Computed values

bare Ir(111) slab, surface Ir atom (bonded to 9 Ir, and to Cl and Ta of the adsorbate; 0.1 Å above the adsorbate-free surface's top heavy atom; one of 2 alike) beside intact adsorbed TaCl5, adsorbed at an areal density of 0.98/nm² by r2SCAN+rVV10 => shortest Ir–Ir bond 2.70 angstrom, Ir-Ir bond length (max) 2.81 angstrom, distance from surface Ir to the bonded Cl atom of the adsorbate 2.43 angstrom, distance from surface Ir to the bonded Ta atom of the adsorbate 2.91 angstrom